SrCaMo2O8 (space group I-4) by evGW0@r²SCAN => computed electronic band gap 6.10 eV
Pb3Hg5S6Se2 (space group P3m1), on the lattice of Cd3Hg5S6Se2 by HISS => computed electronic band gap 0.56 eV
La2MgZnN (space group P4/mmm) by v2-sregTM => computed electronic band gap 0.00 eV
2H delafossite YCuO2 by DD-r²SCANH+SOC => computed electronic band gap 4.56 eV [measured: YCuO2 (phase not stated): optical gap 3.5 eV]
Hf3Ti2In (space group Cmmm), at 6 GPa by DFT-HSE06 => computed electronic band gap 0.00 eV
La2NiP2 (space group I4/mmm), +3% biaxial strain in the (100) plane by DFT (LDA) => computed electronic band gap 0.00 eV
MoAs (space group Cmcm) by HSE12 => computed electronic band gap 0.00 eV
LaPtBi2 (space group P4/nmm) by DFT-r2SCAN => computed electronic band gap 0.00 eV